Nb5Mo4Co (110) surface (space group P4/mmm), 4.5 Å film by DFT-r2SCAN -> mean NN distance 2.538 Å, slab thickness between the outermost nuclei 2.110 Å, closest atom–atom distance 2.401 Å
Ge3Si (space group C2), Ga substituting for Si (next to 3 Ge and 1 Si), 1 in 6 by DFT-PBEsol -> calculated width of the largest electronic gap close to EF 0.327 eV, calculated highest occupied to lowest unoccupied eigenvalue gap 0.000 eV
LaScNi2Si2 (space group P-3m1) by DFT-PBEsol -> E_f -0.85 eV atom⁻¹
TaW2Mo3 (space group P4/mmm) by DFT-HSE06 -> near-Fermi-level density of states (DOS, window half-width ≈ 0.4 eV) 0.391 states/eV per atom
Mg3Ni2Ga (space group Fd-3m), point defect C_i (q = 0), 24-atom cell by mTASK -> near-Fermi-level density of states (DOS, window half-width ≈ 0.4 eV) 0.373 states/eV per atom
CeAgSi2 (001) surface (space group Cmcm), 8.3 Å film by HSE03 -> calculated Eg 0.00 eV
KAl2NbO6 (space group C2/c), point defect V_O (q = 0) (site 2 of 3), 40-atom cell, from the pure elements by DFT-r2SCAN -> ΔEf 6.75 eV
Co5Pt2Pd (space group I4/mmm), point defect Ru_Co (next to 6 Co, 2 Pd and 4 Pt), 1 in 20 by DFT-r2SCAN -> near-Fermi-level density of states (DOS, window half-width ≈ 0.4 eV) 0.812 states/eV per atom, spin polarisation near the Fermi level -62.53 %, maximum site-projected spin moment 2.192 Bohr magnetons
Hf4VN4 (space group I4/m) by PET-OMat-S (machine-learned potential) -> lowest zone-centre optic mode frequency (negative when imaginary) 120.8 1/cm
NbW2 (10-10) surface (space group P-3m1), 7.8 Å film by DFT-r2SCAN -> mean NN distance 2.648 Å, slab thickness between the outermost nuclei 6.443 Å, closest atom–atom distance 2.518 Å
HgP2 (11-20) surface (space group Cm), 6.7 Å film by DFT-PBEsol -> surface energy σ 0.40 J m⁻²
CdZn2S2Te (space group Imm2), point defect Cu_Zn, 25% Cu by LAK (remark: doubtful) -> total magnetic moment per cell 0.405 Bohr magnetons, maximum site-projected spin moment 0.112 Bohr magnetons